formula  symmetry  functional  remark  mixing energy relative to CaP and CaSb in the P-62m structure [meV per atom]
Ca6SbP5  P31m, #157  HSE06 hybrid DFT  doubtful: it includes the strain energy of another functional's geometry  36.97